compound & space group & functional & result \\
\hline
Ra$_{2}$RhH$_{4}$ & I4/mmm, no. 139 & DFT (PBEsol) & calculated band gap 0.00 eV \\
AgBiSeS & Cmc21 & r2SCAN+D4 & formation energy -0.29 eV per atom \\
Hf3Al2 & P42/mnm & PBEsol, at 300 K with vibrations & volume at 300 K with vibrations by PBEsol 19.37 Å³ per atom \\
ThAuPo & P4/nmm, no. 129 & r2SCAN meta-GGA & volume 29.1 Å³ per atom \\
Ba2MgMoO6 & Fm-3m & r2SCAN+rVV10 with independent particles and HSE06's gap, at long wavelengths & long-wave birefringence by independent particles 0.000; long-wave refractive index by independent particles 2.20 \\
F2 Hg1 O2 P1 & P$\bar{1}$ & vdW-DF3-opt2 & volume 16.3 Å³ per atom \\
ordered In$_{0.5}$Al$_{0.5}$Te & R3m, no. 160 & HSE06+D3 & calculated band gap 0.98 eV \\
Na$_{2}$Au$_{3}$Sn & R$\bar{3}$m, no. 166 & r2SCAN with the coupling to phonons & Sommerfeld coefficient γ in r2SCAN 4.85 mJ/(mol K²) \\